ScTa6Nb2 (Immm) / PET-OMAD-S (machine-learned potential) / formation enthalpy 0.1 eV atom⁻¹
La4N2O3 (C2/m) / DFT-HSE06 / lattice parameter a 12.18 Å / cell length b 3.683 Å / unit-cell edge length c 9.371 Å / ρ_calc 6.069 g cm⁻³ / average nearest-neighbor distance 2.396 Å / β angle of the conventional unit cell 124.7 degrees
D019 Co3Pt, (0001) slab, 4.1 Å thick layer / DFT-r2SCAN / average nearest-neighbor distance 2.426 Å / z_max − z_min of the slab's atomic positions 2.210 Å / separation of the closest pair of atoms 2.384 Å
Mg4ZnGa, thin film exposing the (110) face, approximately 12 Å thick, with In on the outermost Ga sites / WC / work function 3.4 eV
ScZr4Se8 (R-3m), neutral carbon in an interstitial position, pure-element reservoirs, 26-atom supercell / DFT (LDA) (remark: doubtful: it includes the strain energy of another functional's geometry) / formation energy E_f 2.4 eV
NbW2Mo4 (Fmmm) / DFT-HSE06 / DOS near EF (about ±0.2 eV) 0.373 states/eV per atom
magnesium boron nitride (Mg3BN3) (P4/mmm), substitutional strontium impurity at the magnesium site (4-fold site), 1 of 12 replaced / DFT-r2SCAN / lattice parameter a 3.180 Å / unit-cell edge length c 7.874 Å / mean dopant–neighbour distance over the 4 closest atoms 2.403 Å / ΔV_atom/V_atom 7.170 %
Hf2Fe3Sn (P63/mmc), (10-10) surface, 8.8 Å film / r2SCAN+SOC / net magnetization 0.9 μB per atom
Ti6Ir7Al16 (Fm-3m), neutral Ir vacancy (site 2 of 2), 29-atom cell, from the pure elements / DFT-HSE06 (remark: doubtful: it includes the strain energy of another functional's geometry) / formation energy E_f 3.8 eV
InAl6Sb7 (R3m), neutral antimony vacancy (site 1 of 7), pure-element reservoirs, 42-atom supercell / BEEF-vdW (remark: doubtful: it includes the strain energy of another functional's geometry) / formation energy E_f 3.2 eV
PdGaF6 (P-1), neutral F vacancy (site 3 of 3), 32-atom cell / AM05 / DOS near EF (about ±0.4 eV) 0.395 states/eV per atom
Pb2SiGe7 (Imm2) / PET-OMAD-S (machine-learned potential) / bulk modulus 53 GPa